Calculated properties

At the HSE06 on r²SCAN geometries level, an In atom (bonded to 5 O; to 4 O without the defect; 3.11 Å from the defect) at an O vacancy (charge +2; the missing O was bonded to 3 In and 1 Zn; nearest metals Zn at 2.1 Å, In at 2.4 Å, In at 2.5 Å, In at 2.6 Å and In at 3.1 Å) in amorphous In-Zn oxide (In:Zn = 5:1) (remark: such values missed their lab check, which had only other elements; a learned potential made the glass) shows a quadrupole coupling C_Q of ¹¹⁵In of 269 MHz.

According to HSE06 on r²SCAN geometries, an In atom (bonded to 6 O; 3.85 Å from the defect) at an O vacancy with one H 2.1 Å away (charge -1; as H on metal; the missing O was bonded to 3 In; the metals nearest to the vacant site are In at 1.6 Å, In at 1.8 Å, In at 2.1 Å, In at 3.6 Å and In at 3.8 Å) in amorphous In2O3 (a-In2O3) (remark: such values missed their lab check, which had only other elements; a learned potential made the glass; it may ionize in a larger cell; metals trap two of the electrons, and in HSE06 such forms are almost never as stable as charge +1) has a quadrupole coupling C_Q of ¹¹⁵In of -145 MHz.

According to LAK on r²SCAN geometries, an In atom (bonded to 5 O; 3.96 Å from the defect) at an O vacancy with one H 3.7 Å away (charge -1; as H on metal; the missing O was bonded to 1 In and 2 Ga; the metals nearest to the vacant site are In at 1.5 Å, In at 2.0 Å, In at 2.4 Å, In at 3.3 Å and Ga at 3.3 Å) in a-InGaO (In:Ga = 1:1) (remark: such values missed their lab check, which had only other elements; a learned potential made the glass; it may ionize in a larger cell; metals trap two of the electrons, and in HSE06 such forms are almost never as stable as charge +1; the sign means little, as η is near 1) has a quadrupole coupling C_Q of ¹¹⁵In of 317 MHz.

According to LAK on r²SCAN geometries, an In atom (bonded to 6 O; 3.82 Å from the defect) at interstitial H (charge +1; as a hydroxyl; nearest metals Ga at 2.7 Å, Ga at 2.7 Å, In at 2.8 Å, In at 2.8 Å and In at 3.0 Å) in a-InGaZnO (In:Ga:Zn = 4:1:1) (remark: such values missed their lab check, which had only other elements; a learned potential made the glass) has a quadrupole coupling C_Q of ¹¹⁵In of -137 MHz.